Simulation summary

## ZrS2 in #166, -1% biaxial strain in the (0001) plane
rVV10 results
softest optical mode frequency at q = 0 (negative if unstable): 19.80 cm⁻¹